DFT results

Task: estimate the optB88-vdW result for I replacing Se (ISe) (site 2 of 5) in Hf5S3Se5Te2 (space group #156) (1 of 15 replaced) (remark: doubtful: it includes the strain energy of another functional's geometry).
Answer: substitution energy E_sub 0.5 eV

Q: What does hybrid DFT (HSE06) give for Se replacing O (SeO) (4-fold site) in MoLa2O6 (space group #142) (1 of 24 replaced) (remark: doubtful: it includes the strain energy of another functional's geometry)?
A: The substitution energy E_sub is 4.8 eV.

Task: estimate the rev-vdW-DF2 result for O replacing Se (OSe) in Sb2S2Se (space group #160) (1 of 7 replaced).
Answer: substitution energy E_sub -1.1 eV

Task: estimate the DFT (PBEsol) result for Bi substituting for Cu in CuCr2Te4 (space group I41/amd) (1 in 4).
Answer: substitution energy E_sub 1.4 eV

Q: What does optB88-vdW give for Bi replacing Hg (BiHg) in Zn2HgCdTe4 (space group #8) (1 of 4 replaced) (remark: doubtful: it includes the strain energy of another functional's geometry)?
A: The substitution energy E_sub is 1.0 eV.

Q: What does r2SCAN+rVV10 give for Ti replacing Mo (TiMo) in NiRuMoW (space group #25) (1 of 8 replaced)?
A: The substitution energy E_sub is -0.8 eV.

Task: estimate the PET-MAD-S 1.6 (machine-learned potential) result for Ge replacing In (GeIn) (site 1 of 2) in AlGaInSb3 (space group #156) (1 of 6 replaced).
Answer: substitution energy E_sub 0.7 eV

Q: What does DFT (PBEsol) give for In replacing Zn (InZn) in Zn2CdMgTe4 (space group #38) (1 of 8 replaced)?
A: The substitution energy E_sub is 0.9 eV.

Q: What does DFT (PBEsol) give for Ru substituting for In in InGaS3 (space group P61) (1 in 6) (remark: doubtful)?
A: The substitution energy E_sub is 1.9 eV.

Q: What does DFT (PBEsol) give for La substituting for Sc in ScRh4 (space group C2/m) (1 in 6)?
A: The substitution energy E_sub is 1.7 eV.

Q: What does SevenNet-l3i5 (machine-learned potential) give for Te substituting for P (site 4 of 4) in B3P2Sb (space group P3m1) (1 in 16)?
A: The substitution energy E_sub is 1.5 eV.

Q: What does vdW-DF2 give for In replacing Si (InSi) (site 3 of 3) in Nb5Si3 (space group #69) (1 of 12 replaced)?
A: The substitution energy E_sub is 2.9 eV.

Task: estimate the r2SCAN+rVV10 result for Cl substituting for S (site 3 of 3) in Ba6PtS5 (space group C2/m) (1 in 15) (remark: doubtful: it includes the strain energy of another functional's geometry).
Answer: substitution energy E_sub 0.4 eV

Q: What does PET-OMat-S (machine-learned potential) give for Mo substituting for Ge in MgGeP2 (space group I-42d) (1 in 10)?
A: The substitution energy E_sub is 1.2 eV.

Task: estimate the r2SCAN+SOC result for Mg replacing Al (MgAl) in D0a AlCu3 (1 of 8 replaced) (remark: doubtful: it includes the strain energy of another functional's geometry).
Answer: substitution energy E_sub 0.7 eV

Task: estimate the r2SCAN+D4 result for Zn substituting for Al (site 3 of 4) in GaAl2N2As (space group P3m1) (1 in 16) (remark: doubtful).
Answer: substitution energy E_sub 0.8 eV

Q: What does DFT (r2SCAN) give for Br replacing S (BrS) in Np4SO3 (space group #221) (1 of 4 replaced) (remark: doubtful: it includes the strain energy of another functional's geometry)?
A: The substitution energy E_sub is 3.5 eV.

Task: estimate the PET-OMat-S (machine-learned potential) result for Mn replacing Rh (MnRh) in Bi2Rh3S2 (space group #166) (1 of 12 replaced).
Answer: substitution energy E_sub 0.3 eV

Task: estimate the hybrid DFT (HSE06) result for Sc replacing Ti (Sc_{Ti}) in W2V5Ti (space group #139) (1 of 4 replaced) (remark: doubtful: it includes the strain energy of another functional's geometry).
Answer: substitution energy E_sub 1.2 eV

Q: What does hybrid DFT (HSE06) give for Sn replacing Cd (SnCd) (6-fold site) in Cd5Au3 (space group #15) (1 of 20 replaced) (remark: doubtful)?
A: The substitution energy E_sub is 0.7 eV.

Q: What does DFT (r2SCAN) give for Ag replacing Zn (AgZn) in GaZnRu2Sc4 (space group #166) (1 of 4 replaced)?
A: The substitution energy E_sub is 0.4 eV.

Q: What does DFT (PBEsol) give for B replacing N (BN) (site 4 of 4) in WNb5C2N4 (space group #156) (1 of 16 replaced)?
A: The substitution energy E_sub is 3.5 eV.

Q: What does HSE06+D3(BJ) give for As replacing S (AsS) (site 3 of 3) in Pt5S3Se5Te2 (space group #156) (1 of 9 replaced) (remark: doubtful: it includes the strain energy of another functional's geometry)?
A: The substitution energy E_sub is 0.2 eV.

Q: What does DFT (r2SCAN) give for Co replacing Ni (CoNi) in NiZr2Ge2 (space group #12) (1 of 6 replaced)?
A: The substitution energy E_sub is 0.4 eV.

Task: estimate the SevenNet-0 (machine-learned potential) result for Ge replacing Ga (GeGa) in Ga2Fe3 (space group #166) (1 of 14 replaced).
Answer: substitution energy E_sub 0.0 eV

Q: What does MACE-MPA-0 (machine-learned potential) give for Te replacing S (TeS) (site 3 of 3) in wurtzite-stannite HgCu2SiS4 (1 of 16 replaced)?
A: The substitution energy E_sub is 0.9 eV.

Task: estimate the PET-OMat-S (machine-learned potential) result for Pt substituting for Pd in ScPdP (space group P31m) (1 in 9).
Answer: substitution energy E_sub 0.0 eV

Q: What does DFT (PBEsol) give for Cu on a lattice site (CuAg) (site 2 of 2) in 4H hexagonal Ag (1 of 36 replaced)?
A: The substitution energy E_sub is 0.4 eV.

Task: estimate the BEEF-vdW result for Cl replacing F (ClF) in TiMnF6 (space group #225) (1 of 24 replaced) (remark: doubtful: it includes the strain energy of another functional's geometry).
Answer: substitution energy E_sub 2.5 eV

Task: estimate the hybrid DFT (HSE06) result for Li replacing Pd (LiPd) (5-fold site) in Pd2LaSbP (space group #67) (1 of 12 replaced).
Answer: substitution energy E_sub 0.9 eV

Task: estimate the DFT (PBEsol) result for In replacing Mg (InMg) in AgPt9Mg2 (space group #123) (1 of 8 replaced).
Answer: substitution energy E_sub 0.9 eV

Task: estimate the hybrid DFT (HSE06) result for Sn replacing In (SnIn) in InRuMg2 (space group #194) (1 of 8 replaced).
Answer: substitution energy E_sub -0.4 eV